Calculated properties

## Zr2Ti3VC6 (space group P4/mmm, no. 123), Ta-on-Zr substitution (Ta_Zr), 1 in every 8 substituted
vdW-DF2 results
remark: doubtful: it includes the strain energy of another functional's geometry
substitution energy: -0.14 eV

## CaIr2GaSi, thin (100)-oriented layer, thickness: approx. 8 Å, indexing: ordered cell
vdW-DF results
work function: 3.90 eV